DFT results

With r2SCAN+rVV10, we obtain for Na2TlAgBr6 in R3 a normalized first moment of the occupied Br 4p projected density of states about the VBM of -1.89 eV.

Calculations on triclinic RbLiSb$_{2}$Cl$_{8}$ in P-1 with r2SCAN+rVV10 yield a normalized first moment of the occupied Cl 3p projected density of states about the VBM of -1.92 eV.

Calculations on tetragonal Tl$_{4}$ZnBr$_{6}$ in P4/mnc with r2SCAN+rVV10 yield a normalized first moment of the occupied Br 4p projected density of states about the VBM of -1.82 eV.

With r2SCAN+U, we obtain for tetragonal Ag$_{2}$PuCl$_{6}$ in P4$_{2}$/mnm a normalized first moment of the occupied Cl 3p projected density of states about the VBM of -2.69 eV.

With r2SCAN+rVV10, we obtain for defect stannite CdIn$_{2}$Te$_{4}$ a normalized first moment of the occupied Te 5s projected density of states about the VBM of -10.78 eV, an occupation n_5p per Te atom of 4.5 and a normalized first moment of the occupied Te 5p projected density of states about the VBM of -2.14 eV.

Calculations on orthorhombic BaCuPuS$_{3}$ in Cmcm with r2SCAN yield a normalized first moment of the occupied Pu 5f projected density of states about the VBM of -0.89 eV, an occupation n_3p per S atom of 4.9 and a normalized first moment of the occupied S 3p projected density of states about the VBM of -3.63 eV.

Calculations on monoclinic CsThS$_{3}$ in C2/m with r2SCAN+rVV10 yield a normalized first moment of the occupied S 3p projected density of states about the VBM of -2.16 eV.

Calculations on KPbHgCl5 in C2/c with r2SCAN+rVV10 yield a normalized first moment of the occupied Hg 5d projected density of states about the VBM of -5.76 eV, an occupation n_3p per Cl atom of 5.6 and a normalized first moment of the occupied Cl 3p projected density of states about the VBM of -1.90 eV.

With r2SCAN+rVV10, we obtain for trigonal Sb$_{3}$SeI$_{4}$Cl$_{3}$ in P3m1 a normalized first moment of the occupied I 5p projected density of states about the VBM of -1.76 eV, an occupation n_3p per Cl atom of 5.4 and a normalized first moment of the occupied Cl 3p projected density of states about the VBM of -2.89 eV.

With r2SCAN+rVV10, we obtain for orthorhombic Cs$_{2}$LiInBi$_{2}$ in Ibam a normalized first moment of the occupied Bi 6s projected density of states about the VBM of -10.30 eV, an occupation n_6p per Bi atom of 4.1 and a normalized first moment of the occupied Bi 6p projected density of states about the VBM of -1.49 eV.

Calculations on Rb2PoBr2Cl4 in I4/m with r2SCAN+rVV10 yield a normalized first moment of the occupied Cl 3p projected density of states about the VBM of -1.67 eV.

Calculations on orthorhombic LiIn$_{2}$VCl$_{5}$ in Cmc2$_{1}$ with r2SCAN+U+rVV10 yield a normalized first moment of the occupied Cl 3p projected density of states about the VBM of -3.83 eV.

With r2SCAN+rVV10, we obtain for monoclinic BiAuSnTe$_{3}$ in P2$_{1}$/m a normalized first moment of the occupied Sn 5s projected density of states about the VBM of -6.15 eV, an occupation n_5p per Sn atom of 2.0, an occupation n_5s per Te atom of 1.9, a normalized first moment of the occupied Te 5s projected density of states about the VBM of -11.00 eV, an occupation n_5p per Te atom of 4.3 and a normalized first moment of the occupied Te 5p projected density of states about the VBM of -2.48 eV.

With r2SCAN+rVV10, we obtain for cubic Fr$_{2}$AgAmCl$_{6}$ in Fm-3m a normalized first moment of the occupied Cl 3p projected density of states about the VBM of -2.95 eV.

With r2SCAN, we obtain for Ga4GeS4 in Pa-3 a normalized first moment of the occupied Ge 4p projected density of states about the VBM of -1.89 eV, an occupation n_3p per S atom of 4.5 and a normalized first moment of the occupied S 3p projected density of states about the VBM of -2.78 eV.

With r2SCAN+rVV10, we obtain for triclinic PuSe$_{2}$I$_{2}$ in P-1 a normalized first moment of the occupied I 5p projected density of states about the VBM of -1.85 eV.

With r2SCAN+U, we obtain for monoclinic URb2Cl6 in P21/c a normalized first moment of the occupied Cl 3p projected density of states about the VBM of -2.42 eV.

Calculations on tetragonal CsTl$_{2}$CdCl$_{5}$ in I4/mcm with r2SCAN+rVV10 yield a normalized first moment of the occupied Cd 4d projected density of states about the VBM of -7.65 eV, an occupation n_3p per Cl atom of 5.6 and a normalized first moment of the occupied Cl 3p projected density of states about the VBM of -1.93 eV.

Calculations on Ag3AsSe4 in Pmn21 with r2SCAN+rVV10 yield a normalized first moment of the occupied Se 4p projected density of states about the VBM of -3.05 eV.

Calculations on monoclinic BaCa$_{2}$PbI$_{8}$ in P2/m with r2SCAN+rVV10 yield a normalized first moment of the occupied I 5p projected density of states about the VBM of -1.31 eV.

With r2SCAN+rVV10, we obtain for monoclinic Rb$_{3}$KTh$_{2}$Se$_{6}$ in C2/m a normalized first moment of the occupied Th 5f projected density of states about the VBM of -1.02 eV, an occupation n_4p per Se atom of 4.8 and a normalized first moment of the occupied Se 4p projected density of states about the VBM of -1.37 eV.

With r2SCAN+rVV10, we obtain for Pb3Se2S in Immm a normalized first moment of the occupied S 3p projected density of states about the VBM of -2.71 eV.

Calculations on trigonal Li$_{3}$GdSb$_{2}$ in P-3m1 with r2SCAN yield a normalized first moment of the occupied Sb 5p projected density of states about the VBM of -2.38 eV.

Calculations on monoclinic K$_{3}$GdAs$_{2}$S$_{8}$ in C2/c with r2SCAN+rVV10 yield a normalized first moment of the occupied As 4s projected density of states about the VBM of -12.92 eV, an occupation n_4p per As atom of 2.7, an occupation n_3p per S atom of 4.7 and a normalized first moment of the occupied S 3p projected density of states about the VBM of -1.92 eV.

With r2SCAN+rVV10, we obtain for monoclinic Rb$_{2}$PbSeS in P2$_{1}$/m a normalized first moment of the occupied Se 4p projected density of states about the VBM of -1.47 eV, an occupation n_3p per S atom of 5.1 and a normalized first moment of the occupied S 3p projected density of states about the VBM of -1.38 eV.

With r2SCAN+rVV10, we obtain for Tl2MgTe2 in Ibam a normalized first moment of the occupied Te 5p projected density of states about the VBM of -1.75 eV.

Calculations on chalcopyrite LiGaTe$_{2}$ with r2SCAN+rVV10 yield a normalized first moment of the occupied Te 5p projected density of states about the VBM of -1.85 eV.

With r2SCAN+rVV10, we obtain for orthorhombic Cs$_{5}$SiAs$_{3}$ in Pnma a normalized first moment of the occupied As 4p projected density of states about the VBM of -1.29 eV.

With r2SCAN+rVV10, we obtain for monoclinic TlCd$_{2}$InCl$_{8}$ in C2/m a normalized first moment of the occupied In 5s projected density of states about the VBM of -6.82 eV, an occupation n_5p per In atom of 1.4, an occupation n_3p per Cl atom of 5.5 and a normalized first moment of the occupied Cl 3p projected density of states about the VBM of -1.82 eV.

Calculations on triclinic Rb$_{2}$SiTe$_{3}$ in P-1 with r2SCAN+rVV10 yield a normalized first moment of the occupied Te 5p projected density of states about the VBM of -1.42 eV.

With r2SCAN, we obtain for KCu2TaS4 in Ama2 a normalized first moment of the occupied S 3p projected density of states about the VBM of -3.18 eV.

Calculations on InVSe3 in P21/m with r2SCAN yield a normalized first moment of the occupied Se 4p projected density of states about the VBM of -2.99 eV.